6R-lead(II) iodide
functional: HSE06 hybrid DFT
computed band gap: 2.95 eV
observed: PbI2 (hexagonal, P-3m1): band gap 2.32 eV (298 K)

HfO2: polar orthorhombic HfO2 with 2 O, 1 Zr and 2 H added, and 1 Hf removed, in charge state +2, structure 4dcd9a
functional: r2SCAN meta-GGA
energy from the start: -1.22 eV